amorphous Al0.6B0.4O1.5 on GaN
functional: r2SCAN with hybrid band edges
remark: a learned potential made the glass; this method failed a lab check: barrier for electrons
conduction band offset (barrier for electrons): 3.43 eV

tetragonal Cl1 Cu2 Te1 [P4mm]
functional: r2SCAN+rVV10
modulus of rigidity (G): 11 GPa
elastic modulus (E): 28 GPa

Co (0001) contact to 1L-α-In2Se3 (tetrahedral In down)
functional: r2SCAN+rVV10 with HSE06 band edges
remark: the sheet didn't stay whole; this method failed a lab check: a barrier's change between two contacts, against spectra
Schottky barrier Φ_n: -0.0421 eV
Schottky barrier Φ_p: 1.58 eV

film of In (101) on BeAl2O4 (101), lattice match 2
functional: r2SCAN+rVV10
remark: this method failed a lab check: work of separation
W_sep: 0.718 J/m^2

Pm-3m Ti3InN(100) on R-3m CaCN2(01-12)
functional: r2SCAN+rVV10
shortest interatomic distance across the interface: 2.04 Å
interfacial dipole energy: 0.690 eV

RbIO3 (11-20) on SrTiO3 (110)
functional: r2SCAN+rVV10 with HSE06 band edges
band offset VBM(RbIO3) − VBM(SrTiO3): 0.0993 eV
band offset CBM(RbIO3) − CBM(SrTiO3): 0.351 eV

Na (110) on top of BaF2 (111) (fluorite structure)
functional: r2SCAN+rVV10 with HSE06 band edges
Schottky barrier Φ_n: 1.62 eV

Ba2HfO4 [I4/mmm]
functional: r2SCAN
calculated E_g^dir: 4.04 eV

Yb/SiGe (001) interface
functional: r2SCAN with HSE06 band edges
remark: this method failed a lab check: a barrier's change between two nitrides or other such compounds on Si or Ge
Schottky barrier Φ_n: 0.265 eV
Schottky barrier Φ_p: 0.769 eV

KGa3 (112) on cubic CdSe (100)
functional: r2SCAN+rVV10 with HSE06 band edges
band offset VBM(KGa3) − VBM(CdSe): 1.54 eV
band offset CBM(KGa3) − CBM(CdSe): 0.664 eV

Pmmn Ag3Sn(100) on P-3m1 Sc2C(0001)
functional: r2SCAN+rVV10
W_sep: 2.61 J/m^2
shortest interatomic distance across the interface: 2.87 Å
contact potential across the interface: 0.298 eV

P63/mmc Ti(0001) on P-31m CaSb2O6(11-20)
functional: r2SCAN+rVV10
remark: this method failed a lab check: work of separation
W_sep: 5.55 J/m^2

I4/mcm CuAl2(211) on P-4m2 CdZnTe2(100) [zincblende (110)]
functional: r2SCAN+rVV10
remark: this method failed a lab check: work of separation
W_sep: 0.822 J/m^2

MgH2 (100) on Si (110), lattice match 2
functional: r2SCAN+rVV10 with HSE06 band edges
band offset VBM(MgH2) − VBM(Si): -2.92 eV
band offset CBM(MgH2) − CBM(Si): 0.847 eV

film of HfB2 (10-11) on CaO (100)
functional: r2SCAN+rVV10
remark: this method failed a lab check: work of separation
W_sep: 0.880 J/m^2

δ-NbN (100)/InSb (110)
functional: r2SCAN+rVV10 with HSE06 band edges
remark: this method failed a lab check: a barrier's change between two metals on one substrate
Schottky barrier Φ_n: 0.241 eV
Schottky barrier Φ_p: -0.152 eV

film of PbClF (001) on Ge (100), lattice match 3
functional: r2SCAN+rVV10
W_sep: 0.412 J/m^2
shortest interatomic distance across the interface: 2.54 Å
interfacial dipole energy: 0.264 eV

Ti3Zr in contact with amorphous SiO2
functional: r2SCAN
remark: a learned potential made the glass
effective work function: 3.75 eV
work function of the separated electrode: 3.44 eV
unrelaxed work of separation: 3.68 J/m^2

P6222 NbSi2(10-10) on Amm2 KNbO3(010)
functional: r2SCAN+rVV10
remark: this method failed a lab check: work of separation
W_sep: 1.57 J/m^2

TiN (100)/Gd3Ga5O12 (110)
functional: r2SCAN+rVV10 with HSE06 band edges
remark: this method failed a lab check: a barrier's change between two metals on one substrate; 4f levels left out
Schottky barrier Φ_n: 1.31 eV
Schottky barrier Φ_p: 3.89 eV

MoTe2/WSSe van der Waals heterostructure
functional: r2SCAN+rVV10
areal binding energy: 17.4 meV/Å^2
vertical distance between the layers: 3.74 Å
interface dipole potential step: 0.0158 eV

tetragonal Cu1 Ta2 [I4/mcm]
functional: r2SCAN+rVV10
r2SCAN+rVV10 work of adhesion to MgO(001): 1.62 J/m^2

film of AlInAs2 (100) [zincblende (110)] on Sb2Se3 (100)
functional: r2SCAN+rVV10
W_sep: 0.724 J/m^2
shortest interatomic distance across the interface: 2.45 Å
interfacial dipole energy: 0.120 eV

film of 1T'-MoTe2 (001) on P (010)
functional: r2SCAN+rVV10
remark: this method failed a lab check: work of separation
W_sep: 0.328 J/m^2